Simulation summary

Task: estimate the PBEsol result for a neutral missing germanium atom (v_Ge) (next to 2 Ge and 2 Sn) in SnGe in Cm, #8 (Sn-rich limit, 36-atom supercell).
Answer: formation energy 1.29 eV

Q: What does r2SCAN give for a neutral vanadium-on-aluminum antisite defect in Al3VZr2 in R-3m, #166 (24-atom supercell, referenced to the pure elements)?
A: The formation energy is 0.91 eV.

Task: estimate the r2SCAN result for a neutral Te vacancy in Zr2N2Te in P-3m1 (30-atom cell, from the pure elements).
Answer: formation energy 2.23 eV

Task: estimate the SG4 result for a neutral antimony-on-tellurium antisite defect (Sb_Te) (site 2 of 3) in La2SbTe3 in P4/nmm, #129 (24-atom supercell, referenced to the pure elements) (remark: doubtful).
Answer: formation energy 1.51 eV

Task: estimate the OFR2 result for neutral boron at an interstitial site (B_i) in Al2YLa in Fm-3m, #225 (32-atom supercell, referenced to the pure elements) (remark: doubtful: it includes the strain energy of another functional's geometry).
Answer: formation energy 0.72 eV

Task: estimate the r2SCAN result for a neutral Ca vacancy (site 2 of 2) in Ca3YHf2As6 in C2/m (36-atom cell, from the pure elements).
Answer: formation energy 5.00 eV

Task: estimate the PET-OMat-S+D3(BJ) (machine-learned potential) result for neutral interstitial cadmium (Cd_i) in ZnCd5S3Te3 in Cm, #8 (36-atom supercell, referenced to the pure elements).
Answer: formation energy 1.57 eV

Task: estimate the optB88-vdW result for a neutral S vacancy (site 4 of 5) in Sn4PtS10 in P-3m1 (45-atom cell, from the pure elements) (remark: doubtful: it includes the strain energy of another functional's geometry).
Answer: formation energy 1.33 eV

Task: estimate the r2SCAN+D3(BJ)+SOC result for a neutral missing strontium atom (v_Sr) in Ga4Rh2IrSr in R-3m, #166 (32-atom supercell, referenced to the pure elements) (remark: doubtful: it includes the strain energy of another functional's geometry).
Answer: formation energy 3.44 eV

Q: What does r2SCAN+D3(BJ) give for a neutral missing platinum atom (v_Pt) in AgPt2Mo9 in P2/m, #10 (24-atom supercell, referenced to the pure elements)?
A: The formation energy is 4.22 eV.

Q: What does optPBE-vdW give for a neutral missing yttrium atom (v_Y) in Pd7Y in Fm-3m, #225 (Pd-rich limit, 32-atom supercell) (remark: doubtful: it includes the strain energy of another functional's geometry)?
A: The formation energy is 0.49 eV.

Q: What does LAK give for neutral hydrogen at an interstitial site (H_i) in C14 WBe2 in P63/mmc, #194 (Be-rich limit, 36-atom supercell) (remark: doubtful: it includes the strain energy of another functional's geometry)?
A: The formation energy is 0.78 eV.

Task: estimate the r2SCAN result for a neutral S vacancy in MgCdSTe in Pmm2 (32-atom cell, from the pure elements).
Answer: formation energy 3.69 eV

Q: What does MACE-MPA-0 (machine-learned potential) give for a neutral aluminum-on-copper antisite defect (Al_Cu) in Al4Cu2Co in R-3m, #166 (28-atom supercell, referenced to the pure elements)?
A: The formation energy is 0.24 eV.

Task: estimate the vdW-DF result for a neutral missing aluminum atom (v_Al) (13-fold site) in Al4CoIr2La in R-3m, #166 (32-atom supercell, referenced to the pure elements) (remark: doubtful: it includes the strain energy of another functional's geometry).
Answer: formation energy 3.01 eV

Q: What does PBEsol give for a neutral missing iridium atom (v_Ir) in MnIrBa2O6 in Fm-3m, #225 (40-atom supercell, referenced to the pure elements) (remark: doubtful: the cells may be in different spin or electronic states, so their differences needn't come from the stated change)?
A: The formation energy is 2.07 eV.